DFT results

| Compound | Symmetry | Method | Result |
|---|---|---|---|
| Mg$_{2}$Ir$_{3}$Zn | P6$_{3}$/mmc, hexagonal | r²SCAN | electric field gradient V$_{zz}$ at Ir -28.2 ×10²¹ V/m²; (V$_{xx}$ − V$_{yy}$)/V$_{zz}$ at the Ir site 0.15 |
| IrF$_{4}$ (iridium(IV) fluoride) | Cmce, orthorhombic | r2SCAN+rVV10 | electric field gradient V$_{zz}$ at Ir 40.3 ×10²¹ V/m²; (V$_{xx}$ − V$_{yy}$)/V$_{zz}$ at the Ir site 0.49; Ir quadrupolar coupling magnitude 794 MHz; maximum iridium nuclear quadrupole resonance (NQR) frequency 413 MHz |
| BaPtCuIn$_{5}$ | Imm2, orthorhombic | r²SCAN | electric field gradient V$_{zz}$ at Pt -0.63 ×10²¹ V/m²; (V$_{xx}$ − V$_{yy}$)/V$_{zz}$ at the Pt site 0.85 |
| Mn$_{2}$Pd$_{6}$Au | Fmmm, orthorhombic | r²SCAN | electric field gradient V$_{zz}$ at Au -7.34 ×10²¹ V/m²; (V$_{xx}$ − V$_{yy}$)/V$_{zz}$ at the Au site 0.15 |
| KLi$_{6}$IrO$_{6}$ | R$\bar{3}$m, rhombohedral | r²SCAN | electric field gradient V$_{zz}$ at Ir 28.9 ×10²¹ V/m²; (V$_{xx}$ − V$_{yy}$)/V$_{zz}$ at the Ir site 0.02; Ir quadrupolar coupling magnitude 571 MHz; maximum iridium nuclear quadrupole resonance (NQR) frequency 285 MHz |
| YMg4Ir | Pmma | r²SCAN | electric field gradient V$_{zz}$ at Ir -10.6 ×10²¹ V/m²; (V$_{xx}$ − V$_{yy}$)/V$_{zz}$ at the Ir site 0.47; Ir quadrupolar coupling magnitude 208 MHz; maximum iridium nuclear quadrupole resonance (NQR) frequency 108 MHz |
| HfAu$_{2}$Zn | P6$_{3}$/mmc, hexagonal | r²SCAN | electric field gradient V$_{zz}$ at Au -1.28 ×10²¹ V/m²; (V$_{xx}$ − V$_{yy}$)/V$_{zz}$ at the Au site 0.00 |
| HfRhPdAu | Pmmm, orthorhombic | r²SCAN | electric field gradient V$_{zz}$ at Hf -2.35 ×10²¹ V/m²; (V$_{xx}$ − V$_{yy}$)/V$_{zz}$ at the Hf site 0.92; Hf quadrupolar coupling magnitude 191 MHz |
| Nb$_{4}$AuSiC$_{2}$ | P$\bar{6}$m2, hexagonal | r²SCAN | electric field gradient V$_{zz}$ at C -0.09 ×10²¹ V/m² |
| SrCaAuSi3 | Fmmm | r²SCAN | electric field gradient V$_{zz}$ at Au 39.5 ×10²¹ V/m²; (V$_{xx}$ − V$_{yy}$)/V$_{zz}$ at the Au site 0.04; Au quadrupolar coupling magnitude 523 MHz; maximum gold nuclear quadrupole resonance (NQR) frequency 262 MHz |
| SrAgAu$_{2}$Al | I$\bar{4}$m2, tetragonal | r²SCAN | electric field gradient V$_{zz}$ at Au -18.9 ×10²¹ V/m²; (V$_{xx}$ − V$_{yy}$)/V$_{zz}$ at the Au site 0.45; Au quadrupolar coupling magnitude 250 MHz; maximum gold nuclear quadrupole resonance (NQR) frequency 129 MHz |
| Ba$_{2}$PtIn$_{2}$ | C2/m, monoclinic | r²SCAN | electric field gradient V$_{zz}$ at Pt -20.9 ×10²¹ V/m²; (V$_{xx}$ − V$_{yy}$)/V$_{zz}$ at the Pt site 0.22 |
| TiFe$_{2}$Pt$_{9}$ | P4/mmm, tetragonal | r²SCAN | electric field gradient V$_{zz}$ at Fe 0.27 ×10²¹ V/m²; (V$_{xx}$ − V$_{yy}$)/V$_{zz}$ at the Fe site 0.68 |
| CaAu$_{2}$In | P6$_{3}$/mmc, hexagonal | r²SCAN | electric field gradient V$_{zz}$ at Au -2.52 ×10²¹ V/m²; (V$_{xx}$ − V$_{yy}$)/V$_{zz}$ at the Au site 0.00 |
| Mg$_{8}$Pt$_{2}$Cu | C2/m, monoclinic | r²SCAN | electric field gradient V$_{zz}$ at Pt 6.10 ×10²¹ V/m²; (V$_{xx}$ − V$_{yy}$)/V$_{zz}$ at the Pt site 0.08 |
| Au$_{2}$Al$_{2}$Sn | I4/mmm, tetragonal | r²SCAN | electric field gradient V$_{zz}$ at Au -17.1 ×10²¹ V/m²; (V$_{xx}$ − V$_{yy}$)/V$_{zz}$ at the Au site 0.00; Au quadrupolar coupling magnitude 227 MHz; maximum gold nuclear quadrupole resonance (NQR) frequency 113 MHz |
| LaNiIr | P$\bar{6}$m2, hexagonal | r²SCAN | electric field gradient V$_{zz}$ at Ir 11.9 ×10²¹ V/m²; (V$_{xx}$ − V$_{yy}$)/V$_{zz}$ at the Ir site 0.00; Ir quadrupolar coupling magnitude 235 MHz; maximum iridium nuclear quadrupole resonance (NQR) frequency 117 MHz |
| SrPtAuIn | R3m, rhombohedral | r²SCAN | electric field gradient V$_{zz}$ at Pt 19.5 ×10²¹ V/m²; (V$_{xx}$ − V$_{yy}$)/V$_{zz}$ at the Pt site 0.00 |
| Ba5PtAg | P21/m | r²SCAN | electric field gradient V$_{zz}$ at Pt -6.65 ×10²¹ V/m²; (V$_{xx}$ − V$_{yy}$)/V$_{zz}$ at the Pt site 0.24 |
| CsHg$_{2}$S$_{2}$Cl | Pmmn, orthorhombic | r2SCAN+rVV10 | electric field gradient V$_{zz}$ at Hg -70.6 ×10²¹ V/m²; (V$_{xx}$ − V$_{yy}$)/V$_{zz}$ at the Hg site 0.22 |
| HgNbI$_{6}$ | C2/m, monoclinic | r2SCAN+rVV10 | electric field gradient V$_{zz}$ at Hg 31.9 ×10²¹ V/m²; (V$_{xx}$ − V$_{yy}$)/V$_{zz}$ at the Hg site 0.02; Hg quadrupolar coupling magnitude 298 MHz; maximum mercury nuclear quadrupole resonance (NQR) frequency 149 MHz |
| Y3RhPt | P21/c | r²SCAN | electric field gradient V$_{zz}$ at Pt -23.5 ×10²¹ V/m²; (V$_{xx}$ − V$_{yy}$)/V$_{zz}$ at the Pt site 0.33 |
| SrPtAuSb$_{2}$ | P2$_{1}$/m, monoclinic | r²SCAN | electric field gradient V$_{zz}$ at Au -3.80 ×10²¹ V/m²; (V$_{xx}$ − V$_{yy}$)/V$_{zz}$ at the Au site 0.27; Au quadrupolar coupling magnitude 50.2 MHz; maximum gold nuclear quadrupole resonance (NQR) frequency 25.4 MHz |
| Ag$_{2}$Au$_{6}$Sb | C2/m, monoclinic | r²SCAN | electric field gradient V$_{zz}$ at Ag -0.49 ×10²¹ V/m²; (V$_{xx}$ − V$_{yy}$)/V$_{zz}$ at the Ag site 0.87 |